First-principles data

crystal	system	method	remark	oxygen-17 quadrupolar coupling C_Q [MHz]	EFG asymmetry parameter η
low-density non-crystalline InGaZnO$_4$ (mass density 5.53 g/cm³)	O atom (neighbours Zn at 1.92 Å (which has 5 O), In at 2.02 Å (5 O), In at 2.06 Å (4 O); 2.77 Å from the defect) at an O vacancy holding two H (charge 0; as two H on metals; the missing O was bonded to 1 In, 1 Ga and 1 Zn; nearest metals Zn at 2.6 Å, In at 2.6 Å, Ga at 2.7 Å, Zn at 2.9 Å and Zn at 3.2 Å)	r2SCAN meta-GGA	such values missed their lab check; a learned potential made the glass	5.30	0.12